AgNaPo [No. 129] | HSE06 (remark: doubtful: the gap is so narrow that the bands may be inverted) | electron effective mass 0.04 m_e
InS2Sc [No. 160] | r2SCAN+rVV10 | electron effective mass 0.34 m_e